| Compound | Space group | System | Functional | Volume [Å³/atom] |
|---|---|---|---|---|
| La₄N₂Se₃ | C2/c | - | r²SCAN | 25.6 |
| InAl2GaPSb3 | Cm | - | PET-OMat-S (machine-learned potential) | 29.0 |
| SnSiGe₂ | Pmm2 | - | GFN1-xTB (tight binding) | 25.5 |
| SrBaPCl | P3m1 | - | r²SCAN | 36.5 |
| ScAu₅ | P-62m | - | OFR2 | 17.5 |
| MgIn₂PbCl₆ | R3 | - | PET-MAD-S 1.6 (machine-learned potential) | 29.2 |
| KSnFI₂ | P2₁/m | - | optB88-vdW | 32.2 |
| B19 MoRh | Pmma | ε_[010] = -1.2%, uniaxial | WC | 14.3 |
| BaSrRh₂Co₂As₄ | C222 | - | GGA-PBEsol | 19.1 |
| Na2GeBrCl3 | Amm2 | - | HISS | 26.5 |
| Cd3STe2 | Imm2 | -1% biaxial strain in the (001) plane | HSE | 31.5 |
| YWO₄ | Cmmm | (001) in-plane biaxial strain of -3% | HSE | 12.4 |